O8S2V (C2/m, monoclinic), at 300 K
functional: r²SCAN+U+rVV10
lattice thermal conductivity within one 100 nm grain (b): 0.73 W/(m K)
lattice thermal conductivity within one 100 nm grain (c): 7.7 W/(m K)